First-principles data

Calculations on the (100) surface of BaFe2Si2 (space group I4/mmm) (8.1 Å film) with HSE12 (remark: doubtful) yield a vacuum work function of 3.29 eV.
With r²SCAN+rVV10, we obtain for a Rh$_{Co}$ center (next to 9 Co and 3 Fe) in intermetallic Fe$_{2}$Co$_{3}$Ni$_{2}$ (space group R3m) (with 16.7% rhodium) a mean density of states in a window of roughly ±0.4 eV centred on E$_{F}$ of 0.923 states/eV per atom, a degree of spin polarisation around E$_{F}$ of -67.92 %, a net magnetic moment of the simulation cell (spin only) of 24.28 Bohr magnetons and a largest local magnetic moment (spin contribution) of 2.962 Bohr magnetons.
Calculations on a neutral Ni-on-Ti antisite (next to 4 Co, 2 Ni and 5 Si) in Ti2CoNiSi2 (space group Pmc21) (24-atom cell) with PBEsol (remark: doubtful: the average over energy may be far from the value at the Fermi level itself, and can even change the other way) yield a mean density of states in a window of roughly ±0.4 eV centred on E$_{F}$ of 0.767 states/eV per atom.
Calculations on a neutral Ta$_{Ru}$ center (next to 4 Ta and 4 Ti) in intermetallic Ti$_{3}$Ta$_{2}$NbRu$_{6}$ (space group P$\bar{3}$m1) (calculated in a cell of 36 atoms) with rev-vdW-DF2 yield a mean density of states in a window of roughly ±0.4 eV centred on E$_{F}$ of 0.875 states/eV per atom.
Calculations on a neutral Bi-on-Sr antisite (next to 6 Te) in Sr4BiTe3 (space group Pm-3m) (32-atom cell) with r2SCAN yield a mean density of states in a window of roughly ±0.4 eV centred on E$_{F}$ of 0.473 states/eV per atom.
With r²SCAN+D3(BJ), we obtain for a neutral Bi$_{Se}$ center in laitakarite (Bi$_{4}$SSe$_{2}$) (28-site supercell, all Δμ = 0 relative to the elemental phases) an energy of formation of 0.98 eV.
Calculations on the nickel tin antimonide Ni$_{2}$SnSb (space group Pmmn) with PBEsol+DMFT yield a largest screened d-shell local moment in the paramagnetic phase of 0.055 Bohr magnetons, a largest equal-time local magnetic moment of any d shell of 0.965 Bohr magnetons and a quasiparticle mass renormalisation of 1.223.
Calculations on the (110) surface of Mg3Au2In (space group P4/mmm) (9.4 Å film) with LDA yield a mean density of states in a window of roughly ±0.2 eV centred on E$_{F}$ of 0.365 states/eV per atom.